[PBEsol] cubic ScB₃N₄ (space group P-43m, cubic): directionally averaged hole effective mass (harmonic mean) = 1.589 m₀